DFT results

Formula  Space group  Case  Method  Share of the lattice thermal conductivity that is tunnelling between modes at 300 K by the Boltzmann equation in a learned potential [%]  Share of the heat-carrying phonons' scattering that is by four-phonon collisions at 300 K by the Boltzmann equation in a learned potential [%]  Free path beyond which half of the heat is carried at 300 K by the Boltzmann equation in a learned potential [nm]
monoclinic Tl3LaCu2Te4  C2/m  temperature: 300  Boltzmann equation in PET-MAD, on a structure that the potential relaxed and DFT didn't  23  15  6.4
monoclinic Na2CaOsO6  P21/c  temperature: 300  Boltzmann equation in PET-MAD, on a structure that the potential relaxed and DFT didn't  26  14  10.8
α-PbO2-type SnO2  Pbcn  temperature: 300  Boltzmann equation in PET-MAD, on a structure that the potential relaxed and DFT didn't  1  3  97.8
Bi6TeO12  R-3  temperature: 300  Boltzmann equation in PET-MAD, on a structure that the potential relaxed and DFT didn't  16  10  22.1
orthorhombic RbPN2  Cmce  temperature: 300  Boltzmann equation in PET-MAD, on a structure that the potential relaxed and DFT didn't  4  6  7.0
LaLuSe3  Pnma  temperature: 300  Boltzmann equation in PET-MAD, on a structure that the potential relaxed and DFT didn't  11  9  18.6
tetragonal Ca2CuNSe  P4/mmm  temperature: 300  Boltzmann equation in PET-MAD, on a structure that the potential relaxed and DFT didn't  2  16  11.6
Rh2Se3  P21/m  temperature: 300  Boltzmann equation in PET-MAD, on a structure that the potential relaxed and DFT didn't  4  5  16.9
CaTm2UO7  Cmcm  temperature: 300  Boltzmann equation in PET-OMat, on a structure that the potential relaxed and DFT didn't  27  10  10.6
NbFeAs  F-43m  temperature: 300  Boltzmann equation in PET-OMat, on a structure that the potential relaxed and DFT didn't  0.0  5  45.6
tetragonal LaThN2I  I4mm  temperature: 300  Boltzmann equation in PET-MAD, on a structure that the potential relaxed and DFT didn't  2  18  16.9
tetragonal LuSF  P4/nmm  temperature: 300  Boltzmann equation in PET-MAD, on a structure that the potential relaxed and DFT didn't  5  6  16.0